Calculations on NiSbTe (Pmn21) with DFT (r2SCAN) yield an interband contribution to ε2 at 3 eV of 18 and an interband contribution to ε2 at 5 eV of 6.8. Calculations on rhombohedral Sr2LaPaS6 (#146) with r²SCAN+rVV10 yield a calculated band gap of 2.36 eV. With DFT (r2SCAN), we obtain for monoclinic ScMg2Pd2 (#12) a C11 of 141 GPa, a C12 of 93.0 GPa, a C13 of 45.4 GPa, a C22 of 126 GPa, a C23 of 53.7 GPa and a C33 of 162 GPa. With r²SCAN+rVV10, we obtain for rhombohedral NaCmPo2 (#166) a convex hull distance ΔE_hull of 0.0 meV per atom, a cohesive energy per atom of 3.74 eV atom⁻¹, a crystal density of 8.30 g/cm3, a total magnetic moment of 0.00 μB per formula unit and a formation enthalpy with spin-orbit coupling of -1.097 eV atom⁻¹. Calculations on Ba2Sb2As (Immm) with r²SCAN+rVV10 yield a mean Bader charge on barium atoms of 1.26 e, a mean Bader charge on antimony atoms of -0.88 e and a mean Bader charge on arsenic atoms of -0.76 e. With r²SCAN+rVV10, we obtain for monoclinic La4Bi2N2S (#12) a shortest La–N bond length of 2.26 Å, a shortest La–S bond length of 2.91 Å and a shortest Bi–Bi bond length of 3.20 Å. Calculations on monoclinic C8H12BGaIN4S2 (#12) with r²SCAN+rVV10 yield an electron mass 8° off the c-axis of 0.82 m_0, an electron effective mass along the b axis of 1.1 m_0 and an electron effective mass at 8° from the normal to the bc plane of 1.5 m_0. With r²SCAN+U, we obtain for monoclinic CsNiPdF6 (#5) a formation energy per atom of -2.12 eV atom⁻¹. With r²SCAN+rVV10, we obtain for orthorhombic RbTlAg2Cl4 (#23) a density-of-states mass of conduction electrons of 1.1 m_0, a conduction-band effective DOS at room temperature of 3.1e+19 cm^-3, a ΔE to next CB of 1.42 eV, a hole effective mass mh* of 0.70 m_0, a hole DOS effective mass of 0.86 m_0 and an effective density of states in the valence band at room temperature of 2e+19 cm^-3. With DFT (r2SCAN), we obtain for tetragonal Ca2NiPdN (#123) a CIE 1976 lightness of 78, a redness (a*) of 3, a CIE b* of -1 and a metric chroma C*ab of 3. Calculations on Mg5AgAu3 (P63/mcm) with DFT (r2SCAN) yield a reflectivity (450 nm) of 76 %, a reflectivity (550 nm) of 82 %, a reflectivity (633 nm) of 86 % and a reflectivity (650 nm) of 86 %. With DFT (r2SCAN), we obtain for ZrRuTe (F-43m) a shear elastic modulus of 66.7 GPa, a tensile modulus of 174 GPa, a Poisson's ratio (μ) of 0.31, a crystal density of 8.53 g/cm3, a bulk modulus B of 151 GPa and a universal elastic anisotropy index of 0.02.